First-principles data

crystal, symmetry, system, method, remark, result
HfSiO4, I41/amd, "Si on Hf's site next to Si on Hf's site, charge +1, spin 1/2, about C1 symmetry, nucleus: Hf with 8 O at 2.11 to 2.28 Å, 4.55 Å from the atom with the most spin", r2SCAN on HSE06 geometries, the isotropic part lacks core polarization, isotropic ¹⁷⁷Hf hyperfine coupling a -1.24 MHz; axial ¹⁷⁷Hf hyperfine coupling b (A∥ = a + 2b) 0.07 MHz
amorphous indium zinc oxide with an atomic In:Zn ratio of 1:5, -, "O atom (bonded to 4 Zn; 3.77 Å from the defect) at interstitial H (charge -1; as a hydroxyl; nearest metals Zn at 2.4 Å, Zn at 2.4 Å, In at 2.6 Å, Zn at 2.7 Å and In at 2.9 Å)", HSE06 on r2SCAN geometries, "such values missed their lab check; a learned potential made the glass; it may ionize in a larger cell; metals trap two of the electrons, and in HSE06 such forms are almost never as stable as charge +1", quadrupole coupling C_Q of ¹⁷O 1.27 MHz
4H-silicon carbide, -, "pair made of a Ti-for-Si substitution and a N-for-C substitution (Ti_Si–N_C), 4H polytype, charge 0, spin 1/2, on the hexagonal site of C and the quasi-cubic site of Si, about Cs symmetry, nucleus: C with 3 Si at 1.83 to 1.85 Å and 1 Ti at 2.02 Å, 2.02 Å from the atom with the most spin, mean of 2 alike", r2SCAN on HSE06 geometries, in a test radical the isotropic part was over 25% off the all-electron value, isotropic ¹³C hyperfine coupling a -9.45 MHz; axial ¹³C hyperfine coupling b (A∥ = a + 2b) 0.55 MHz
HfS2 (P-3m1) with As on 2.08% of the S sites (6.2×10²⁰ cm⁻³), -, "bulk layered crystal, periodic array of neutral dopants, at the undoped r2SCAN+rVV10 lattice, no spin-orbit coupling", LAK on r2SCAN+rVV10 geometries, not checked against measurements; one dopant per cell can't show mixed charge states, number of free carriers per dopant in the host's bands 0.00
SiH₂CH₃ on the Si-terminated tetragonal WSi₂(112) surface at an initial Br coverage of 6.4 atoms/nm², -, 1.24 nm² cell, rev-vdW-DF2, the surface itself rearranges; the layer has a lower arrangement that the search missed, shortest bond from adsorbate Si to surface W 2.59 Å; shortest bond from adsorbate Si to surface Si 2.72 Å; shortest bond from adsorbate H to surface Si 1.66 Å; longest C-H bond length within the adsorbate 1.10 Å; C-Si bond length within the adsorbate 1.90 Å; longest Si-H bond length within the adsorbate 1.71 Å
"OH adsorbed on hydroxylated monoclinic ZrO2(-111), with 2.3 terminal OH, 2.3 bridging OH and 2.3 H2O per nm²", -, "coverage 0.75 per nm², intact", r2SCAN+rVV10, -, deformation energy of the surface 1.98 eV; deformation energy of the adsorbate 0.00 eV; interaction energy of the deformed adsorbate and surface -3.35 eV; nonlocal dispersion term of the adsorption energy -0.13 eV; zero-point energy change on adsorption 0.14 eV; highest harmonic wavenumber of the adsorbate 3812 cm-1
interstitial H in amorphous In-Hf oxide (In:Hf = 5:1), -, "155-atom sample no. 4, Fermi level at the conduction band minimum, against ½H2", HSE06 (relaxed in HSE06), a learned potential made the glass; not checked against measurements, "formation energy at the most stable site (charge +1) -1.17 eV; formation energy at the most stable site (charge -1, counting only the hydride at -1) 0.71 eV"
reaction Al(Cp)* → Al* + (Cp)* on Al-terminated Ni2Al3(10-11), -, -, r2SCAN+rVV10//rev-vdW-DF2, this method puts whole depositions too far uphill, reaction energy (each species adsorbed separately) -0.78 eV
"hydroxylated α-cristobalite SiO₂(101) (single silanols, 4.9 OH/nm²)", -, "C atom (in C9H24N3O3Zr; bonded to 2 H, N and C; one of 2 alike) of the adsorbed product of the step O-Zr(NEtMe)3* + O3 → O-Zr(NEtMe)2(NMeCHMe-OOOH)* (earlier: Zr(NEtMe)4 binds at O-H and loses NEtMe as HNEtMe), coverage 0.61 per nm²", r2SCAN+rVV10, the product may have lower forms, bond length C-H 1.10 Å; bond length C-N 1.45 Å; bond length C-C 1.52 Å; height above the adsorbate-free surface's top heavy atom 2.6 Å
O vacancy near the SiO₂ interface on the polar faces of 4H-SiC (model 3), -, "1.1 Å into the amorphous SiO2 from interface 1, the Si face, (0001), of 4H-SiC against SiO2, at a site bonded to 2 Si", TASK, one site in one model; one charge is only metastable; the same calculation in HSE06 missed its lab check, transition level above valence band of 4H-SiC (0/-1) 3.47 eV
Ru replacing Mo at the coincidence interface between tetragonal MoSi₂ (110) and β-phase Si₃N₄ (0001), -, "one solute atom per 0.53 nm², matched at 3:1 surface cells, rotated by 29.9°, Si3N4 strained by 3.1% and 2.8%", GGA-PBEsol, "the same calculation in r2SCAN missed its lab check; an idealized interface, with no sites tried inside the Si3N4; the fracture surfaces are metastable", Rice-Wang change in the work of separation per solute atom (negative if embrittling) (solute on the MoSi2 fracture surface) 0.65 eV
zinc blende AlN with Be on 12.5% of the cation sites and Hf on 12.5% of the cation sites, -, "stress-free, one quasi-random Al36Be6Hf6N48 cell", GGA-PBEsol, not checked against measurements, lattice constant a 4.403 Å
Si₂H₆(ads) → SiH₃SiH₂(ads) + H(ads) on acac-precovered (2.6 nm⁻²) Co/Si-terminated CoSi(100), -, "1.56 nm² cell, acac: acetylacetonate", rev-vdW-DF2, this method missed its lab check on clean surfaces' barriers, reverse activation barrier from the separately adsorbed products 0.66 eV; energy of the transition state relative to the gas-phase reactant -0.36 eV
c-silicon, -, "pair made of Cr at an interstitial site and a substitutional B atom (Crᵢ–B_Si), net spin 4 μB at charge +1 and 5 μB at charge 0", HISS, -, mass-weighted displacement ΔQ between the charge states (+1/0) 0.69 amu^½ Å; largest displacement of an atom between the charge states (+1/0) 0.04 Å
"hydroxylated bixbyite In2O3(111), with 3.4 bridging OH per nm²", -, "etch step *In + *OH + HF(g) + HF(g) → *In-F + HF(g) + H2O(g) (HF turning OH into H2O, with a second HF as the proton's relay), 1.78 nm² cell", RPBE//r2SCAN+rVV10, not checked against measurements; includes a rearrangement after desorption, desorption energy of both gaseous products 0.79 eV
cubic scandium oxide, No. 206, "N-for-O substitution (N_O), net spin 1 μB at charge +2 and 0 μB at charge +1", HISS, "such barriers missed their lab check, and real ones can be far lower", classical capture barrier from the configuration-coordinate curves (electron capture at charge +2) 1.78 eV; Marcus capture barrier (electron capture at charge +2) 1.36 eV; classical capture barrier from the configuration-coordinate curves (hole capture at charge +1) 0.19 eV; Marcus capture barrier (hole capture at charge +1) 0.19 eV
vitreous GeSe, -, "reaction Ge-Se + H2 → Ge-H + H-Se of one molecule with one Ge-Se bond, at one 2.4 Å bond picked as typical, with the attacked Ge bonded to 2 Se and 2 Ge, and the leaving Se to 2 Ge at an angle of 96° to the bond, in the product", r2SCAN+rVV10, a learned potential made the glass, distance from the attacked Ge to the leaving Se 3.83 Å; distance from the attacked Ge to the molecule's attacking H 1.54 Å; distance from the molecule's attacking H to the transferred H 3.86 Å; distance from the leaving Se to the transferred H 1.52 Å
amorphous indium zinc oxide with an atomic In:Zn ratio of 1:3, -, "O atom (bonded to 2 In and 2 Zn; 3.80 Å from the defect) at an O vacancy holding one H (charge -1; as H on metal; the missing O was bonded to 1 In and 3 Zn; nearest metals Zn at 1.9 Å, Zn at 2.0 Å, Zn at 2.1 Å, In at 2.2 Å and Zn at 3.1 Å)", HSE06 on r2SCAN geometries, "such values missed their lab check; a learned potential made the glass; it may ionize in a larger cell; metals trap two of the electrons, and in HSE06 such forms are almost never as stable as charge +1", quadrupole coupling C_Q of ¹⁷O 3.64 MHz
amorphous indium gallium oxide with an atomic In:Ga ratio of 1:1, -, metal with a share of the trapped electrons at an O vacancy holding one H (charge -1; with two electrons trapped on metals), HSE06 ΔSCF on r2SCAN geometries, not checked against measurements; a learned potential made the glass; some sites may ionize in a larger cell; some sites aren't minima in HSE06; some sites include a lasting rearrangement of the glass; most sites are probably less stable than at charge +1, scatter (1σ) of the core-level Ga 2p binding-energy shift (over 24 sites where that is Ga) 0.35 eV; scatter (1σ) of the core-level In 3d binding-energy shift (over 36 sites where that is In) 0.31 eV
h-boron nitride, -, "pair made of a Si-for-B substitution and a Mg-for-B substitution (Si_B–Mg_B), at the measured lattice, charge +1, spin 1/2, about C1 symmetry, nucleus: N with 3 B at 1.44 to 1.45 Å, 2.39 Å from the atom with the most spin", DD-PBE0 on HSE06 geometries, -, isotropic ¹⁴N hyperfine coupling a 8.87 MHz; axial ¹⁴N hyperfine coupling b (A∥ = a + 2b) 2.58 MHz; quadrupole coupling eQVzz/h of ¹⁴N 0.26 MHz; net spin on the atom (in its Voronoi cell) 0.041 electrons
a-InGaZnO (In:Ga:Zn = 10:1:1), -, "O atom (bonded to 4 In at 2.11 to 2.42 Å), defect-free, quenched sample 6", LAK on r2SCAN geometries, such values missed their lab check; a learned potential made the glass, quadrupole coupling C_Q of ¹⁷O -2.14 MHz
reaction Ru(acac)2(CO)2* → Ru(CH3C(O)CC(CH3)O)(acac)(CO)2* + H* on Al-terminated RuAl(100) precovered with 22.3 Ru per nm², -, "1.61 nm² cell, acac: acetylacetonate", harmonic transition-state theory on rev-vdW-DF2, "this method missed its lab check on clean surfaces' barriers; the program warned about an electronic state; the search may have missed a lower arrangement of the layer; may be too fast, as any rise to the separated fragments isn't counted", log10 of the forward rate constant in s⁻¹ (200 °C) 6.4; log10 of the forward rate constant in s⁻¹ (300 °C) 7.7; log10 of the forward rate constant in s⁻¹ (400 °C) 8.6; log10 of the reaction probability per collision from the gas (300 °C) 0.0
short-circuited IrO₂(100)/Hf₀.₅Zr₀.₅O₂(001)/IrO₂(100) capacitor with a polar Pca2_1 film and O-terminated electrodes, -, "8 cation planes thick, ordered alloy, rutile IrO2 strained to fit the film, abrupt single-domain model, polarization counted from cubic fluorite, with 1/2 O added for each outermost cation at its top interface, polarized toward the top interface, planes counted from the interface that the polarization points away from", r2SCAN+rVV10, not checked against measurements; an electrode reconstructed, density of states at the Fermi level in cation plane 1 0.059 per eV per cation; density of states at the Fermi level in cation plane 2 0.0044 per eV per cation; density of states at the Fermi level in cation plane 3 0.00057 per eV per cation; density of states at the Fermi level in cation plane 4 5.8e-05 per eV per cation; density of states at the Fermi level in cation plane 5 9.8e-05 per eV per cation; density of states at the Fermi level in cation plane 6 0.00086 per eV per cation
gas-phase reaction Ru(C2H5)Cp(CO)2 + SiH(OSiH3)3 → RuH(C2H5)(CO)2 + Si(OSiH3)3(cyclo[CHCHCHCHCH]), -, second reactant: a molecular model of a hydride; surface modeled: silica, ωB97M-V//ωB97X-D3(BJ) (ωB97X-V for some structures), not checked against measurements, reaction enthalpy at 298 K 153.4 kJ/mol; Gibbs energy of reaction at 100 °C and 1 bar 147.9 kJ/mol; Gibbs energy of reaction at 200 °C and 1 bar 146.0 kJ/mol; Gibbs energy of reaction at 300 °C and 1 bar 144.0 kJ/mol; Gibbs energy of reaction at 400 °C and 1 bar 141.9 kJ/mol
amorphous InGaZnO₄ surface bearing 6.9 OH per square nanometre, -, "etch step *Zn + *OH + HI(g) → *Zn-I + H2O(g) (HI turning OH into H2O, with its I going to Zn), 1.16 nm² cell", r2SCAN+rVV10, "not checked against measurements; a higher saddle may lie on the way; no saddle was found; one patch of a glass that a learned potential made; the barrier from the intact adsorbed state is unknown; the surface is metastable, as it has a lower form", "overall barrier (largest rise from any state to a later one, desorption included) 0.29 eV"
ZrSi, Cmcm, interstitial O next to a vacancy of Zr, LAK + defect scattering theory, not checked against measurements, residual resistivity in the dilute limit (averaged over directions) 73.4 μΩ cm per at.%
magnesium at the Σ5 [001](310) symmetrical tilt grain boundary in fcc rhodium, -, 1.09 solute atoms per nm², RPBE, the same calculation in r2SCAN missed its lab check, segregation energy from its most stable site in bulk Rh (negative if bound) (most stable site) -0.50 eV
a Ge vacancy near the interface of SiO2 on Ge(001), -, "2.0 Å into the Ge from interface 1, at a site bonded to 4 Ge", HSE06, one site in one model; one charge is only metastable; not converged with the cell's size; this method missed its lab check, vertical level above valence band of Ge (charge -2 to -3) 1.15 eV; relaxation energy after the vertical transition (charge -2 to -3) 0.10 eV; vertical level above valence band of Ge (charge -3 to -2) 0.95 eV; relaxation energy after the vertical transition (charge -3 to -2) 0.09 eV; mass-weighted displacement ΔQ between the charge states (-2/-3) 2.4 amu^½ Å
"H/Ru(0001) (1 ML, fcc hollow)", -, "N atom (in C16H40N4Ta, which has no bond to the surface; bonded to C and Ta) of reacted Ta(NtBu)(NEt2)3 (turned into C16H40N4Ta (with H from the slab, with no bond to the surface)), coverage 0.63 per nm²", RPBE ΔSCF on r2SCAN+rVV10 geometries, "not checked against measurements; other products may be lower; the hole is probably overscreened in this small cell; a charge-transfer final state, so the main line may lie higher", "core-level N 1s binding-energy shift (relative to N bonded to C and Ta in gaseous Ta(NtBu)(NEt2)3, after adding the adsorbate-free surface's work function) 1.31 eV"
ZrC, Fm-3m, "in tension along [100], other stresses relaxed", RPBE, not checked against measurements; in r2SCAN an instability sets in before the peak, engineering tensile strain at the peak stress 20 %
Cu, Fm-3m, "solute Ga on the (111) surface, unreconstructed, with the B step (close-packed, with a triangular microfacet), on the vicinal (332) surface with terraces 11.7 Å wide, one Ga per 7.6 Å of step, with Ga as an adatom on the terrace, in an hcp hollow", GGA-PBEsol, -, height above the unrelaxed terrace 1.87 Å; shortest Ga-Cu distance 2.43 Å
MoF5 adsorbed on Si-terminated Mo3Si(110) precovered with 17.7 Si per nm², -, 1.35 nm² cell, optB88-vdW//rev-vdW-DF2, the same calculation in rev-vdW-DF2 missed its lab check on clean surfaces; the surface itself rearranges; an adsorbed state may be short-lived; the search may have missed a lower arrangement of the layer, change in adsorption energy from the clean surface (positive if weaker) 0.79 eV